SrLaMnFeO6 (R3) by r2SCAN+U → theoretical least direct gap 2.29 eV
Tl2HgO2 (Cmce) by rev-vdW-DF2 → density 9.46 g/cm³, energy above competing phases 82 meV/atom
Ba3(AsO4)2 (R-3m) by PBEsol → theoretical band gap 4.32 eV
Rb2CuBeCl6 (Pc) by r2SCAN+rVV10 → density 2.96 g/cm³, energy above competing phases 40 meV/atom, cohesive energy 3.45 eV/atom